r²SCAN shifted to the HSE06 gap + spin-orbit coupling run on BiNa3Cl6 in R-3 finished: optical absorption edge at 1 μm⁻¹ (direct transitions only) = 4.03 eV, calculated absorption onset relative to the band gap = 0.19 eV, optical absorption edge at 10 μm⁻¹ (direct transitions only) = 4.03 eV, direct-transition absorption coefficient α(589 nm) = 0.00 per μm, ideal solar cell efficiency for a 0.5 μm thick absorber with direct absorption only = 0.0 %
r²SCAN+U shifted to the HSE06 gap run on NiZnMgF6 in P-31c finished: optical absorption edge at 1 μm⁻¹ (direct transitions only) = 6.59 eV, calculated absorption onset relative to the band gap = 0.06 eV, optical absorption edge at 10 μm⁻¹ (direct transitions only) = 7.26 eV, direct-transition absorption coefficient α(589 nm) = 0.00 per μm, ideal solar cell efficiency for a 0.5 μm thick absorber with direct absorption only = 0.0 %
r²SCAN shifted to the HSE06 gap run on K3Sb2N2O6F7 in C2/m finished: optical absorption edge at 1 μm⁻¹ (direct transitions only) = 4.98 eV, calculated absorption onset relative to the band gap = 0.02 eV, optical absorption edge at 10 μm⁻¹ (direct transitions only) = 5.26 eV, direct-transition absorption coefficient α(589 nm) = 0.00 per μm, ideal solar cell efficiency for a 0.5 μm thick absorber with direct absorption only = 0.0 %
r²SCAN shifted to the HSE06 gap + spin-orbit coupling run on TlRb2SbF6 in R3 finished: optical absorption edge at 1 μm⁻¹ (direct transitions only) = 5.06 eV, calculated absorption onset relative to the band gap = 0.27 eV, optical absorption edge at 10 μm⁻¹ (direct transitions only) = 5.21 eV, direct-transition absorption coefficient α(589 nm) = 0.00 per μm, ideal solar cell efficiency for a 0.5 μm thick absorber with direct absorption only = 0.0 %
r²SCAN+rVV10 shifted to the HSE06 gap run on MoO5Te in P21/c finished: optical absorption edge at 1 μm⁻¹ (direct transitions only) = 4.04 eV, calculated absorption onset relative to the band gap = 0.13 eV, optical absorption edge at 10 μm⁻¹ (direct transitions only) = 4.26 eV, direct-transition absorption coefficient α(589 nm) = 0.00 per μm, ideal solar cell efficiency for a 0.5 μm thick absorber with direct absorption only = 0.0 %
r²SCAN shifted to the HSE06 gap run on AcNaP2S6 in P-1 finished: optical absorption edge at 1 μm⁻¹ (direct transitions only) = 4.08 eV, calculated absorption onset relative to the band gap = 0.18 eV, optical absorption edge at 10 μm⁻¹ (direct transitions only) = 4.47 eV, direct-transition absorption coefficient α(589 nm) = 0.00 per μm, ideal solar cell efficiency for a 0.5 μm thick absorber with direct absorption only = 0.0 %
r²SCAN+U+rVV10 shifted to the HSE06 gap run on Cr2Tl3Cl9 in P63/mmc finished: optical absorption edge at 1 μm⁻¹ (direct transitions only) = 3.67 eV, calculated absorption onset relative to the band gap = 0.09 eV, optical absorption edge at 10 μm⁻¹ (direct transitions only) = 4.54 eV, direct-transition absorption coefficient α(589 nm) = 0.00 per μm, ideal solar cell efficiency for a 0.5 μm thick absorber with direct absorption only = 0.7 %
r²SCAN+rVV10 shifted to the HSE06 gap run on PuCs2O2Cl4 in C2/m finished: optical absorption edge at 1 μm⁻¹ (direct transitions only) = 2.92 eV, calculated absorption onset relative to the band gap = 0.20 eV, optical absorption edge at 10 μm⁻¹ (direct transitions only) = 3.78 eV, direct-transition absorption coefficient α(589 nm) = 0.00 per μm, ideal solar cell efficiency for a 0.5 μm thick absorber with direct absorption only = 3.7 %
r²SCAN shifted to the HSE06 gap run on CdS2O7 in P21/c finished: optical absorption edge at 1 μm⁻¹ (direct transitions only) = 7.19 eV, calculated absorption onset relative to the band gap = 0.87 eV, optical absorption edge at 10 μm⁻¹ (direct transitions only) = 7.81 eV, direct-transition absorption coefficient α(589 nm) = 0.00 per μm, ideal solar cell efficiency for a 0.5 μm thick absorber with direct absorption only = 0.0 %
r²SCAN shifted to the HSE06 gap run on TaYSr2O6 in I4/m finished: optical absorption edge at 1 μm⁻¹ (direct transitions only) = 5.62 eV, calculated absorption onset relative to the band gap = 0.15 eV, optical absorption edge at 10 μm⁻¹ (direct transitions only) = 5.86 eV, direct-transition absorption coefficient α(589 nm) = 0.00 per μm, ideal solar cell efficiency for a 0.5 μm thick absorber with direct absorption only = 0.0 %
r²SCAN+U shifted to the HSE06 gap run on NiZnGeO4 in Cmcm finished: optical absorption edge at 1 μm⁻¹ (direct transitions only) = 4.09 eV, calculated absorption onset relative to the band gap = 0.53 eV, optical absorption edge at 10 μm⁻¹ (direct transitions only) = 4.91 eV, direct-transition absorption coefficient α(589 nm) = 0.00 per μm, ideal solar cell efficiency for a 0.5 μm thick absorber with direct absorption only = 0.0 %
r²SCAN shifted to the HSE06 gap run on InSeO4H in P-1 finished: optical absorption edge at 1 μm⁻¹ (direct transitions only) = 5.20 eV, calculated absorption onset relative to the band gap = 0.03 eV, optical absorption edge at 10 μm⁻¹ (direct transitions only) = 5.55 eV, direct-transition absorption coefficient α(589 nm) = 0.00 per μm, ideal solar cell efficiency for a 0.5 μm thick absorber with direct absorption only = 0.0 %